compound  system  functional  remark  density of states at the Fermi level in cation plane 7 [per eV per cation]  density of states at the Fermi level in cation plane 8 [per eV per cation]
wurtzite-phase AlN(0001) layer between two platinum (111) contacts held at the same potential  8 cation planes thick, fcc Pt strained to fit the film, abrupt single-domain model, with 1/3 H added for each outermost cation at its top interface, polarized toward the top interface, planes counted from the interface that the polarization points away from  r²SCAN+rVV10  not checked against measurements; an electrode reconstructed  0.0034  0.0084